Formula, Symmetry, System, Method, Remark, Result
barium hexatitanate, "P-1, no. 2", positive charge carriers (holes), HSE06 with spin–orbit coupling, -, peak thermoelectric power factor per relaxation time at 600 K 10 ×10¹⁰ W/(m K² s); peak thermoelectric power factor per relaxation time at 900 K 12 ×10¹⁰ W/(m K² s)
Ba2IrAuN, P4/mmm, -, r2SCAN+rVV10, -, size of the Ir NMR quadrupolar coupling C_Q 1185 MHz; highest pure quadrupole resonance frequency of iridium 592 MHz; principal component of the electric field gradient at the gold site -4.11 ×10²¹ V/m²; Au-site field-gradient asymmetry parameter 0.00; size of the Au NMR quadrupolar coupling C_Q 54.4 MHz; highest pure quadrupole resonance frequency of gold 27.2 MHz
LuAP, "Imma, no. 74", positive charge carriers (holes), HSE06 with spin–orbit coupling, -, 300 K Seebeck coefficient when doped to 1e+18 carriers per cubic centimeter 589 μV/K; 300 K Seebeck coefficient when doped to 1e+19 carriers per cubic centimeter 392 μV/K; 300 K Seebeck coefficient when doped to 1e+20 carriers per cubic centimeter 209 μV/K; 300 K Seebeck coefficient when doped to 1e+21 carriers per cubic centimeter 89 μV/K
a-As₁₈Sb₂₉Te₅₃, -, -, r2SCAN with HSE06's shift, "a learned potential made the glass; this method failed a lab check: Tauc gap, between like materials", theoretical Tauc bandgap E_g 0.653 eV
double perovskite Sr₂CrSbO₆, "C2/m, no. 12", -, r2SCAN with spin–orbit coupling, -, m_orb(Cr) for M ∥ [1 0.51 0.73] -0.029 μ_B; m_orb(Cr) for M ∥ [−0.32 1 −0.78] -0.029 μ_B
ScFe₃Rh₄, "P4/mmm, no. 123", -, r2SCAN with spin–orbit coupling, -, orbital magnetic moment of rhodium with spins along c 0.058 μ_B; local orbital moment on Rh for spin quantisation along the a axis 0.058 μ_B
LaAuZn₄, "Cmcm, no. 63", -, DFT-r2SCAN, -, size of the Au NMR quadrupolar coupling C_Q 118 MHz; highest pure quadrupole resonance frequency of gold 62.9 MHz
PdPt₂Ga₆, "P-3m1, no. 164", -, DFT-r2SCAN, -, principal component of the electric field gradient at the platinum site -1.96 ×10²¹ V/m²; Pt-site field-gradient asymmetry parameter 0.00
Pb2B2O5, P1, "Ge on B's site, site 1a at 0.2 0.35 0.01, in the growth that favours it most", r2SCAN with HSE06 band edges, -, formation energy for E_F in the middle of the band gap 0.38 eV
CuP₂S₆, "C2/c, no. 15", -, DFT-r2SCAN, -, universal elastic anisotropy index 3.5
monoclinic lanthanum vanadite, -, -, r2SCAN+U, -, effective electron mass at 6° to the a* axis 7.3 m_e; effective mass of electrons at an angle of 6° to the crystallographic c axis 16 m_e; electron effective mass m_e* along the b direction 25 m_e
Cu₂MnSnSe₂S₂, "C2, no. 5", -, DFT-r2SCAN, -, √⟨u_a²⟩ of S at 298 K 0.102 Å; rms vibrational amplitude of S in the b direction at 298 K 0.106 Å; rms thermal displacement of S atoms parallel to c at 298 K 0.107 Å
Sc4C3, I-43d, Al on C's site, DFT-HSE06, -, (1+/0) CTL above the VBM 0.03 eV; donor ionization energy (1+/0) 0.98 eV; acceptor ionization energy (0/1-) 0.17 eV; (0/1-) CTL below the CBM 0.84 eV
KBBF, "R-3c, no. 167", temp. 300 K, DFT-r2SCAN, -, phonon frequency below which 50% of the heat is carried 267 1/cm
SrIn₂, "P6₃/mmc, no. 194", -, r2SCAN with spin–orbit coupling, "The undoped crystal's own electrons and holes change the coefficient by 10 μV/K or more up to 10²⁰ per cm³ at 300 K, up to 10²⁰ at 600 K and up to 10²⁰ at 900 K, and the second set's often at heavier doping and lower temperature too. Those values, of which some even have their sign reversed, hang on the overlap, and on giving electrons and holes the same relaxation time. r2SCAN can close a real gap. HSE06 gives these bands no gap", intrinsic Seebeck coefficient at 600 K with DOS scattering 4 μV/K; intrinsic Seebeck coefficient at 900 K with DOS scattering 3 μV/K
Sr₂IrAuN, "P4/mmm, no. 123", -, DFT-r2SCAN, -, principal component of the electric field gradient at the iridium site -57.1 ×10²¹ V/m²; Ir-site field-gradient asymmetry parameter 0.00
FrNpF₆, "R-3, no. 148", -, r2SCAN shifted to the HSE06 gap, -, direct optical absorption onset E_onset at 1 μm⁻¹ 6.45 eV; theoretical absorption onset energy minus bandgap 2.89 eV; direct optical absorption onset E_onset at 10 μm⁻¹ 6.67 eV; optical absorption coefficient for vertical transitions at a wavelength of 589 nm 0.00 per μm; maximum theoretical PV efficiency for a 0.5-micrometer-thick absorber (direct absorption only) 0.0 %
tetradymite-type Bi2Te2Se, R-3m, Se on Bi's site, DD-RSH-CAM, -, (1+/0) CTL above the VBM 0.18 eV; donor ionization energy (1+/0) 0.40 eV; acceptor ionization energy (0/1-) 0.38 eV; (0/1-) CTL below the CBM 0.20 eV
Li₂Nb₂OsIrGa₂, "P-4m2, no. 115", 189Os Mössbauer spectroscopy, DFT-r2SCAN, -, electric quadrupole interaction parameter eQV_zz for osmium 3.49 mm/s; principal component of the electric field gradient at the osmium site 4.90 ×10²¹ V/m²; Os-site field-gradient asymmetry parameter 0.00
PZT 80/20, "Cm, no. 8", positive charge carriers (holes), HSE06 with spin–orbit coupling, -, 600 K Seebeck coefficient when doped to 1e+18 carriers per cubic centimeter 628 μV/K; 600 K Seebeck coefficient when doped to 1e+19 carriers per cubic centimeter 431 μV/K; 600 K Seebeck coefficient when doped to 1e+20 carriers per cubic centimeter 243 μV/K; 600 K Seebeck coefficient when doped to 1e+21 carriers per cubic centimeter 101 μV/K
rhombohedral perovskite lanthanum aluminate, -, Mg at the Al position neighboring Mg at the Al position, DFT-HSE06, the host may rearrange around Mg_Al–Mg_Al(0); a level of Mg_Al–Mg_Al may be missing, metastable acceptor ionization energy (0/1-) 0.78 eV; metastable (0/1-) CTL below the CBM 4.69 eV
K₂AuPuO₆, "I4/mmm, no. 139", -, r2SCAN+U, -, size of the Au NMR quadrupolar coupling C_Q 37.9 MHz; highest pure quadrupole resonance frequency of gold 19.0 MHz
In₀.₁₂₅Ga₀.₈₇₅N/In₀.₀₆₂₅Al₀.₃₁₂₅Ga₀.₆₂₅N heterojunction on GaN(10−10), -, -, HSE06 with spin–orbit coupling, this method failed a lab check: barrier for holes, valence band lineup (In₀.₁₂₅Ga₀.₈₇₅N measured from In₀.₀₆₂₅Al₀.₃₁₂₅Ga₀.₆₂₅N) 0.298 eV
M-yttrium niobate, -, Nb interstitial, r2SCAN with HSE06 band edges, -, (5+/4+) CTL above the VBM 2.61 eV; (5+/4+) CTL below the CBM 2.63 eV; (4+/3+) CTL above the VBM 2.65 eV; (4+/3+) CTL below the CBM 2.59 eV; (3+/2+) CTL above the VBM 2.97 eV; (3+/2+) CTL below the CBM 2.27 eV